Computed values

At the r²SCAN level, vanadium digermanide (I4/mmm) shows a volume of 14 Å³ per atom. According to HSE06, Ni2TaAl3 intermetallic (Cmmm) has a Debye temperature from elastic constants of 434.6 K.